Within r²SCAN, against HSE06's band edges, a Ce atom occupying a Ta lattice site in M'-YTaO4 [P2/c, monoclinic] is found to have a donor transition level below the conduction band minimum of 5.05 eV, an E_A − E_V of 1.22 eV, an ionisation energy of the defect's deepest level with respect to the closer band edge of 1.22 eV, a peak emission energy E_em of the defect of 3.94 eV and a classical carrier capture barrier ΔE_b of 7.48 eV.
Within r²SCAN, against HSE06's band edges, interstitial Cl in CuGe12Si16P3 [P1] is found to have a donor transition level below the conduction band minimum of 0.10 eV, an E_A − E_V of 0.54 eV and an ionisation energy of the defect's deepest level with respect to the closer band edge of 0.10 eV.
An interstitial Br atom in Ba6Ge2O [P2_1/c, monoclinic] was studied in a hydrogen-like model (on r²SCAN's band mass) (remark: a hydrogen-like estimate), where its donor transition level below the conduction band minimum equals 0.01 eV and its ionisation energy of the defect's deepest level with respect to the closer band edge equals 0.01 eV.
Within r²SCAN+rVV10, against HSE06's band edges, a Co atom occupying a Bi lattice site in SrBi2O4 [C2/m, monoclinic] is found to have a donor transition level below the conduction band minimum of 2.46 eV, an E_A − E_V of 2.40 eV, an ionisation energy of the defect's deepest level with respect to the closer band edge of 1.34 eV, a peak emission energy E_em of the defect of 1.38 eV and a classical carrier capture barrier ΔE_b of 0.47 eV.
Within r²SCAN, against HSE06's band edges, a Co atom occupying a Sn lattice site in rutile SnO2 [P4_2/mnm, tetragonal] is found to have a donor transition level below the conduction band minimum of 2.05 eV, an E_A − E_V of 1.99 eV, an ionisation energy of the defect's deepest level with respect to the closer band edge of 0.85 eV, a peak emission energy E_em of the defect of 1.54 eV and a classical carrier capture barrier ΔE_b of 1.18 eV.
An interstitial Ni atom in Ge3SiO8 [P3_221, trigonal] was studied in r²SCAN, against HSE06's band edges, where its donor transition level below the conduction band minimum equals 1.13 eV and its ionisation energy of the defect's deepest level with respect to the closer band edge equals 2.70 eV.
A Sr atom occupying a La lattice site in Ba3La4O9 [R3, rhombohedral] was studied in r²SCAN, against HSE06's band edges, where its donor transition level below the conduction band minimum equals 3.44 eV, its E_A − E_V equals 0.93 eV, its ionisation energy of the defect's deepest level with respect to the closer band edge equals 0.93 eV, its peak emission energy E_em of the defect equals 2.64 eV and its classical carrier capture barrier ΔE_b equals 1.62 eV.
Within r²SCAN+rVV10, against HSE06's band edges, interstitial C in In2AlSb3 [I-4m2] is found to have a donor transition level below the conduction band minimum of 0.54 eV, an E_A − E_V of 0.40 eV and an ionisation energy of the defect's deepest level with respect to the closer band edge of 0.40 eV.
A Pd atom occupying a Ge lattice site in ZnBeGe2N4 [I-4, tetragonal] was studied in r²SCAN, against HSE06's band edges, where its donor transition level below the conduction band minimum equals 2.90 eV, its E_A − E_V equals 1.95 eV and its ionisation energy of the defect's deepest level with respect to the closer band edge equals 1.88 eV.
A Ru atom occupying a Se lattice site in NbSe2Cl2 [P-1, triclinic] was studied in r²SCAN+rVV10, against HSE06's band edges, where its donor transition level below the conduction band minimum equals 1.20 eV, its E_A − E_V equals 0.91 eV and its ionisation energy of the defect's deepest level with respect to the closer band edge equals 0.91 eV.
Rh on Sn's site in Ti2Sn3O10 [Cmm2] was studied in r²SCAN, against HSE06's band edges, where its donor transition level below the conduction band minimum equals 2.39 eV, its E_A − E_V equals 1.79 eV and its ionisation energy of the defect's deepest level with respect to the closer band edge equals 1.79 eV.
Cu on B's site in BaGa(BO3)F2 [P63/m] was studied in r²SCAN, against HSE06's band edges, where its donor transition level below the conduction band minimum equals 5.94 eV, its E_A − E_V equals 2.90 eV, its ionisation energy of the defect's deepest level with respect to the closer band edge equals 2.90 eV, its peak emission energy E_em of the defect equals 3.21 eV and its classical carrier capture barrier ΔE_b equals 2.33 eV.